Calculated properties

Hf-doped wurtzite GaN with Hf on 6.25% of cation sites and charge-compensating vacancies on 2.08% of cation sites, zero pressure, single Ga<sub>44</sub>Hf<sub>3</sub>N<sub>48</sub> SQS realization, lowest switching path found with all atoms free to move independently, 48 f.u. by DFT (LDA) (remark: not checked against measurements) → ferroelectric switching barrier 105.2 meV per formula unit
Ge-doped wurtzite Zn<sub>0.67</sub>Mg<sub>0.33</sub>O with Ge on 2.08% of cation sites and charge-compensating vacancies on 2.08% of cation sites, stress-free, one Zn<sub>30</sub>Mg<sub>16</sub>GeO<sub>48</sub> SQS, homogeneous ferroelectric reversal along the path through the layered-hexagonal nonpolar reference by DFT-PBEsol (remark: not checked against measurements) → ferroelectric switching barrier 45.0 meV per formula unit, energy difference between the reversed and initial states at fixed dopant positions 4.4 meV per formula unit, switched charge density along c divided by two (P<sub>s</sub>) 80.8 μC cm⁻²
wurtzite Ga<sub>0.75</sub>Sc<sub>0.25</sub>N alloyed with La at 8.33% of the cation sites, stress-free, one Ga<sub>32</sub>Sc<sub>12</sub>La<sub>4</sub>N<sub>48</sub> SQS, homogeneous ferroelectric reversal along the path through the layered-hexagonal nonpolar reference by HSE06 on r2SCAN+rVV10 geometries (remark: not checked against measurements) → ferroelectric switching barrier 261.1 meV per formula unit
wurtzite AlN alloyed with La at 8.33% of the cation sites, (0001) film, ε<sub>xx</sub> = ε<sub>yy</sub> = -1%, single SQS cell (Al<sub>44</sub>La<sub>4</sub>N<sub>48</sub>), lowest unconstrained switching pathway found, 48 f.u. switched by DFT-PBEsol (remark: not checked against measurements) → ferroelectric switching barrier 57.2 meV per formula unit
noncentrosymmetric orthorhombic Pca2₁ polymorph of ZrO<sub>2</sub>, biaxial strain -2% in the (111) film plane, domain-wall-free switching through Pbcm with oxygen anions penetrating the cation planes by r2SCAN+rVV10 (remark: not checked against measurements) → ferroelectric switching barrier 112.6 meV per formula unit, switched charge density along c divided by two (P<sub>s</sub>) 64.1 μC cm⁻², out-of-plane component of the spontaneous polarization (P<sub>s</sub>) 38.3 μC cm⁻²
polar orthorhombic (Pca21) HfO2 with Ce on 25% of the cation sites, stress-free, one quasi-random Hf24Ce8O64 cell, uniform polarization reversal with oxygen crossing the cation planes, through Pbcm by DFT-r2SCAN (remark: not checked against measurements) → ferroelectric switching barrier 161.3 meV per formula unit, energy difference between the reversed and initial states at fixed dopant positions 1.3 meV per formula unit, switched charge density along c divided by two (P<sub>s</sub>) 76.5 μC cm⁻²
wurtzite AlN co-doped with Mg (4.17% of cation sites) and Ti (4.17% of cation sites), zero pressure, single Al<sub>44</sub>Mg<sub>2</sub>Ti<sub>2</sub>N<sub>48</sub> SQS realization, lowest switching path found with all atoms free to move independently, 48 f.u. by DFT (LDA) (remark: not checked against measurements) → ferroelectric switching barrier 89.2 meV per formula unit
lanthanum-doped Hf<sub>0.5</sub>Zr<sub>0.5</sub>O<sub>2</sub> in the polar Pca2_1 phase, La on 6.25% of cation sites with compensating V_O on 1.56% of O sites, (001) film, ε<sub>xx</sub> = ε<sub>yy</sub> = -2%, single SQS cell (Hf<sub>15</sub>Zr<sub>15</sub>La<sub>2</sub>O<sub>63</sub>), lowest unconstrained switching pathway found, 32 f.u. switched by DFT-PBEsol (remark: not checked against measurements) → ferroelectric switching barrier 28.6 meV per formula unit
orthorhombic Pca2_1 HfO<sub>2</sub> with Gd and Sc on 6.25% and 6.25% of the cation sites and compensating V_O on 3.12% of the O sites, zero stress, single Hf<sub>28</sub>Gd<sub>2</sub>Sc<sub>2</sub>O<sub>62</sub> SQS, homogeneous polarization switching via Pbcm, O ions crossing the cation planes by DFT-PBEsol (remark: not checked against measurements) → ferroelectric switching barrier 160.5 meV per formula unit, energy difference between the reversed and initial states at fixed dopant positions -1.3 meV per formula unit, switched charge density along c divided by two (P<sub>s</sub>) 69.2 μC cm⁻²
orthorhombic Pca2_1 Hf<sub>0.5</sub>Zr<sub>0.5</sub>O<sub>2</sub> with Ga and Sc on 6.25% and 6.25% of the cation sites and compensating V_O on 3.12% of the O sites, cell relaxed to zero stress, single Hf<sub>14</sub>Zr<sub>14</sub>Ga<sub>2</sub>Sc<sub>2</sub>O<sub>62</sub> SQS, all units switched together via the tetragonal structure by r2SCAN+rVV10 (remark: not checked against measurements; a more distorted form of the stress-free polar phase is lower; includes an atom's hop to another site) → ferroelectric switching barrier 41.3 meV per formula unit, energy difference between the reversed and initial states at fixed dopant positions 29.8 meV per formula unit, switched charge density along c divided by two (P<sub>s</sub>) 44.1 μC cm⁻²
magnesium-doped HfO<sub>2</sub> in the polar Pca2_1 phase, Mg on 3.12% of cation sites with compensating V_O on 1.56% of O sites, ε = -2% (biaxial), (001) film, Hf<sub>31</sub>MgO<sub>63</sub> SQS supercell, uniform P reversal, spacer and polar layers trading places by DFT-PBEsol (remark: not checked against measurements) → ferroelectric switching barrier 76.9 meV per formula unit, energy difference between the reversed and initial states at fixed dopant positions 24.9 meV per formula unit, switched charge density along c divided by two (P<sub>s</sub>) 57.0 μC cm⁻²
wurtzite Al<sub>0.67</sub>Sc<sub>0.33</sub>N co-doped with Mg (8.33% of cation sites) and Hf (8.33% of cation sites), zero pressure, single Al<sub>24</sub>Sc<sub>16</sub>Hf<sub>4</sub>Mg<sub>4</sub>N<sub>48</sub> SQS realization, lowest switching path found with all atoms free to move independently, 48 f.u. by DFT-r2SCAN (remark: not checked against measurements) → ferroelectric switching barrier 25.7 meV per formula unit